DFT results

[r2SCAN+rVV10] cluster of 3 titanium atoms on a silanized, (101)-oriented α-cristobalite SiO2 substrate with 2.4 trimethylsilyloxy and 2.4 OH groups per square nanometre, energetically best mounded or standing shape (remark: may include a change of the surface itself; an atom lies within the surface; the heaped form may be barely stable, or a saddle): d_min(Ti-Ti) in the cluster = 2.34 Å, shortest interatomic distance to H in the surface = 2.18 Å, net Bader charge of the cluster = 0.61 e, net Hirshfeld spin moment of the cluster = 3.8 Bohr magnetons, adhesion energy relative to the free cluster frozen in its supported geometry (positive = bound) = 1.84 eV
[r2SCAN+rVV10] a 4-atom Ti cluster on bare CoSi2(111), ending in a Si-Co-Si trilayer, lowest heaped or upright form: d_min(Ti-Ti) in the cluster = 2.61 Å, shortest interatomic distance to Co in the surface = 2.29 Å, net Bader charge of the cluster = 2.63 e, net Hirshfeld spin moment of the cluster = 3.2 Bohr magnetons, adhesion energy relative to the free cluster frozen in its supported geometry (positive = bound) = 11.15 eV
[r2SCAN+rVV10] 6-atom titanium cluster on the bare (110) surface of rutile TiO2, energetically best mounded or standing shape (remark: depends on the slab's thickness): d_min(Ti-Ti) in the cluster = 2.57 Å, shortest interatomic distance to O in the surface = 1.84 Å, net Bader charge of the cluster = 5.12 e, net Hirshfeld spin moment of the cluster = 3.3 Bohr magnetons, adhesion energy relative to the free cluster frozen in its supported geometry (positive = bound) = 18.00 eV